First-principles data

SevenNet-l3i5 (machine-learned potential) gives Sc8AsPBi6 in Immm (+1% biaxial strain in the (100) plane) an energy relative to the unstrained structure of 1.412 meV/atom and an average of the two in-plane principal stresses (tension taken as positive) of 0.877 GPa.
PBEsol predicts that lithium hexafluoroplumbate(IV) in R3, no. 146 has a lattice constant a of 5.310 angstrom, a cell length c of 13.89 angstrom, a density of 4.923 g/cc and a ⟨d_NN⟩ of 2.027 angstrom.
MACE-MPA-0 (machine-learned potential) predicts that scandium rhodium gold boride (Sc2Rh4Au2B) in I4/mmm, no. 139 has a G_Hill of 52.23 GPa, an E_VRH of 142.2 GPa, an elastic constant C11 of 263.9 GPa, an elastic constant C12 of 100.1 GPa, an elastic constant C13 of 140.9 GPa and an elastic constant C33 of 243.0 GPa.
r2SCANh gives CdTeMoO6 in P21212 (on the lattice of CoTeMoO6) a calculated energy gap of 3.88 eV. In experiments on unstrained CdTeMoO6 (tetragonal, P-421m), the band gap is 3.59 eV.
HISS predicts that rubidium iridium sulfide (Rb4IrS4) in C2/m, no. 12 (remark: not the ground state) has a volume of 32.2 Å³ per atom.
r2SCAN gives the Mo-Pt compound MoPt3 in Pm-3m, no. 221 a net magnetic moment μ of 0.53 Bohr magnetons per atom.
r2SCAN gives Ga4AlP2As3 in Imm2 (+2.4% biaxial strain in the (010) plane) a lattice constant a of 4.045 angstrom, a b lattice parameter of 3.907 angstrom, a cell length c of 28.53 angstrom, a density of 4.364 g/cc, a ⟨d_NN⟩ of 2.430 angstrom and a shortest Ga–neighbor distance in the first coordination shell of 2.396 angstrom.
r2SCAN predicts that BaHgCu2P2 in P-3m1 has a formation enthalpy of -0.34 eV atom⁻¹.